DFT results

diamond cubic silicon (No. 227), Ga_Si defect, charge -1
functional: PBEsol (partly with r²SCAN force constants) + T-matrix
remark: not checked against measurements
resonance frequency for phonon scattering: 2.8 THz

reaction 3 IrF6(g) + 19/6 Si3H8(g) → Ir3Si5(s) + 9/2 SiF4(g) + 38/3 H2(g)
functional: optB88-vdW//rev-vdW-DF2
remark: this method missed its lab check, putting depositions too far uphill
ΔE_rxn (electronic): -46.68 eV
reaction free energy ΔG(T = 200 °C, pi = 1 bar for each gas): -52.06 eV
reaction free energy ΔG(T = 300 °C, pi = 1 bar for each gas): -53.07 eV
reaction free energy ΔG(T = 400 °C, pi = 1 bar for each gas): -54.11 eV

bare TiN(100) versus amorphous Al2O3 with 7.2 OH per nm², initial uptake of dicarbonyl(methylcyclopentadienyl)(nitrosyl)molybdenum after the inhibitor acetic acid (100 Pa; a full layer wherever it stays), precursor at 10 Pa
functional: transition-state theory on r²SCAN+rVV10 (no better than guessing on published processes)
remark: this method missed its lab check on sticking probabilities; first steps on ideal surfaces, not a film's selectivity; one patch of a glass that a learned potential made; the slab has a lower form; this approach missed its lab check on selectivity; uptake on Al2O3 is rough; uptake on TiN(100) is rough
log₁₀ of the uptake selectivity ratio, TiN(100) over Al2O3, at 150 °C: -10.3
log₁₀ of the uptake selectivity ratio, TiN(100) over Al2O3, at 250 °C: -8.6
log₁₀ of the uptake selectivity ratio, TiN(100) over Al2O3, at 350 °C: -7.4

hydroxylated rutile SnO2(110), with 4.7 terminal OH and 4.7 bridging OH per nm², reaction O-H* + O-GaMe2* → (O)2GaMe* + CH4 (later ligand exchange; following O-H* + GaMe3 → O-GaMe2* + CH4; the grafted Ga is bonded to one O and one OH of the surface), 1.29 nm² cell
functional: HSE06-D3(BJ)//r²SCAN+rVV10
remark: not checked against measurements; other bonds change too; sensitive to the slab's thickness
reaction energy to the separated products: 0.77 eV
ΔE_rxn (adsorbed products, before desorption): 0.72 eV
energy required to desorb the gaseous product: 0.04 eV

amorphous SiO2 with a surface OH concentration of 4.1 × 10¹⁴ cm⁻², etch step (*O)SiF3 + HF(g) + HF(g) → *OH + HF(g) + SiF4(g) (HF breaking the last Si-O back bond, with a second HF as the proton's relay; once the site has reacted with 2 HF), at a site where one Si atom starts bonded to F at 1.56, F at 1.57, F at 1.57, O at 1.60 Å, 1.45 nm² cell
functional: transition-state theory on HSE06-D3(BJ)//r²SCAN+rVV10
remark: r2SCAN+rVV10 missed its lab check on barriers; a higher saddle may lie on the way; one patch of a glass that a learned potential made; one site of one small amorphous model; the products lie above the transition state; the surface is metastable, as it has a lower form
log10 of the surface reaction rate constant in s⁻¹ at 25 °C, from the adsorbed state: -4.2
log10 of the surface reaction rate constant in s⁻¹ at 250 °C, from the adsorbed state: 2.3
log10 of the surface reaction rate constant in s⁻¹ at 600 °C, from the adsorbed state: 5.7

monoclinic hafnia, Cd_Hf defect, net spin 2 μB at charge +2 and 1 μB at charge +1
functional: r2SCAN
remark: the same atoms are lower as another defect; one charge would lose its carrier to a band; depends on the cell's size; the host itself traps this carrier about as well; this method missed its lab check
(+2/+1) defect level above the top of the valence band: -0.21 eV
(+2/+1) defect level below the bottom of the conduction band: 4.79 eV

clean Mo(110) surface, surface Mo atom (bonded to 10 Mo, and to 2 F and W of the adsorbate; 0.1 Å below the adsorbate-free surface's top heavy atom) beside intact adsorbed WF6, coverage 0.89 per nm²
functional: r²SCAN+rVV10
remark: partly dissociated, with a bond stretched by over 18%; at best metastable, as a reacted form is lower
minimum Mo–Mo bond length: 2.61 angstrom
maximum Mo–Mo bond length: 3.33 angstrom
interatomic distance of the Mo-F bond (substrate to adsorbate): 2.32 angstrom
interatomic distance of the Mo-W bond (substrate to adsorbate): 2.49 angstrom

reactant complex of the gas-phase abstraction Ru(C6H6)(chd) + NH2 → Ru(cyclo[CH2CHCHCHCHCH])(C6H6) + NH3, doublet; chd: 1,3-cyclohexadiene
functional: ωB97X-D3(BJ)
C–H distance (bond broken in the reaction): 1.10 angstrom
Mayer bond order of the reaction's scissile C–H bond: 0.94
N–H distance (bond formed in the reaction): 5.40 angstrom
N-H Mayer bond order (bond formed by the reaction): 0.00